When the reaction Hf(N(CH3)2)3(NH)* → Hf(N(CH3)2)3N* + H* on Hf/N-terminated HfN(100) is calculated with rev-vdW-DF2, the d(N–H) at the transition state for the bond being cleaved is 1.53 Å, the ν‡ (magnitude of the imaginary frequency, fixed slab) is 1369 cm^-1, the net Bader charge on the adsorbate in the activated complex is -1.37 e and the ZPE difference between transition state and initial state is -0.13 eV.
We ran rev-vdW-DF2 on N2H4* → NH2NH* + H*, Ru(10-15), 1.2 chd nm⁻² precoverage (1.69 nm² cell, chd: 1,3-cyclohexadiene) and found that its d(N–H) at the transition state for the bond being cleaved is 1.52 Å, its ν‡ (magnitude of the imaginary frequency, fixed slab) is 1218 cm^-1, its net Bader charge on the adsorbate in the activated complex is -0.21 e and its ZPE difference between transition state and initial state is -0.25 eV.
When the reaction CNH2* → CNH* + H* on Co/Si-terminated CoSi2(110) is calculated with rev-vdW-DF2, the d(N–H) at the transition state for the bond being cleaved is 1.51 Å, the ν‡ (magnitude of the imaginary frequency, fixed slab) is 1131 cm^-1, the net Bader charge on the adsorbate in the activated complex is -0.92 e and the ZPE difference between transition state and initial state is -0.24 eV.